[LAK ΔSCF on r²SCAN geometries] amorphous ternary oxide containing gallium and zinc in a mole ratio of 5 to 1, Ga atom (with a share of the trapped electrons; neighbours O at 1.95, 1.96, 2.00 and 2.05 Å; nearest metal Ga at 2.46 Å; 1.81 Å from the defect) at an O vacancy (charge 0; the missing O was bonded to 3 Ga and 1 Zn; nearest metals Ga at 1.6 Å, Ga at 1.8 Å, Ga at 2.1 Å, Zn at 2.7 Å and Ga at 3.5 Å) (remark: not checked against measurements; a learned potential made the glass): gallium 2p core-level binding energy minus its mean value in the film without defects = -0.46 eV
[r²SCAN ΔSCF] amorphous phase of In-Ga-Zn-O with 1:4:1 cation stoichiometry, Ga atom (neighbours O at 1.85, 1.95, 1.97 and 2.22 Å; H at 1.57 Å; nearest metal Ga at 3.10 Å; 1.57 Å from the defect) at interstitial H (charge -1; as H on metal; nearest metals Ga at 1.6 Å, Zn at 2.4 Å, Ga at 2.8 Å, Zn at 2.9 Å and Ga at 3.0 Å) (remark: not checked against measurements; a learned potential made the glass; usually not the lowest form at this charge; without the cell's charged background, about 0.2 eV higher per unit of positive charge): gallium 2p core-level binding energy minus its mean value in the film without defects = -0.31 eV
[LAK ΔSCF on r²SCAN geometries] Ga₂O₃ in the amorphous phase, Ga atom (with a share of the trapped electrons; neighbours O at 1.87, 1.96 and 1.98 Å; nearest metal Ga at 2.68 Å; 1.61 Å from the defect) at an O vacancy (charge 0; the missing O was bonded to 3 Ga; nearest metals Ga at 1.6 Å, Ga at 1.8 Å, Ga at 2.1 Å, Ga at 3.1 Å and Ga at 3.3 Å) (remark: not checked against measurements; a learned potential made the glass): gallium 2p core-level binding energy minus its mean value in the film without defects = -0.87 eV
[HSE06 ΔSCF on r²SCAN geometries] amorphous ternary oxide containing indium and gallium in a mole ratio of 1 to 5, Ga atom (with a share of the trapped electrons; neighbours O at 1.87, 1.91 and 1.91 Å; nearest metal In at 2.63 Å; 4.28 Å from the defect) at interstitial H (charge -1; as a hydroxyl; nearest metals Ga at 2.4 Å, In at 2.6 Å, Ga at 2.6 Å, Ga at 2.9 Å and In at 3.2 Å) (remark: not checked against measurements; a learned potential made the glass; metals trap two of the electrons, and in HSE06 such forms are almost never as stable as charge +1; includes a lasting rearrangement of the glass; without the cell's charged background, about 0.2 eV higher per unit of positive charge): gallium 2p core-level binding energy minus its mean value in the film without defects = -0.57 eV